The initial uptake of HfCl4 after the inhibitor pyridine (100 Pa; a full layer wherever it stays) on bare Cu(111) versus methylated amorphous SiO₂ (a model of SiOCH), with 2.8 Si-CH₃ and 1.4 OH per nm² (precursor at 10 Pa) was studied in transition-state theory on rev-vdW-DF2//r2SCAN+rVV10 (no better than guessing on published processes) (remark: this method missed its lab check on sticking probabilities; first steps on ideal surfaces, not a film's selectivity; one patch of a glass that a learned potential made; the limits are for a further step that takes 1 s or no time; the slab may have a lower form; this approach missed its lab check on selectivity; uptake on Cu(111) is rough), where its lower limit of the common logarithm of the Cu(111)-to-SiOCH uptake-rate ratio at 150 °C equals -7.3, its lower limit of the common logarithm of the Cu(111)-to-SiOCH uptake-rate ratio at 250 °C equals -8.1, its lower limit of the common logarithm of the Cu(111)-to-SiOCH uptake-rate ratio at 350 °C equals -8.7, its upper limit of the log10 uptake-rate ratio Cu(111)/SiOCH at 150 °C equals 1.5, its upper limit of the log10 uptake-rate ratio Cu(111)/SiOCH at 250 °C equals 2.0 and its upper limit of the log10 uptake-rate ratio Cu(111)/SiOCH at 350 °C equals 2.3.